Simulation summary

## monoclinic CuBr2 (space group C2/m)
r²SCAN+rVV10 results
magnetic moment: 0.00 μ_B/atom

## rhombohedral Be2Ta2CN2 (space group R-3m)
r²SCAN results
magnetic moment: 0.00 μ_B/atom